Calculated properties

crystal & system & theory & remark & E(-1/-2) − E$_{V}$, with E$_{V}$ of amorphous Si$_{3}$N$_{4}$ [eV] \\
\hline
Si dangling-bond center (•Si≡N3) with its Si replaced by B near the interface between SiO$_{2}$ and the underlying Si$_{3}$N$_{4}$ & depth in a-Si$_{3}$N$_{4}$ = 6.8 Å, relative to interface 1 & HISS & one site in one model; a metastable level in HSE06; the carrier is trapped on other atoms nearby; the same calculation in HSE06 missed its lab check & 3.20 \\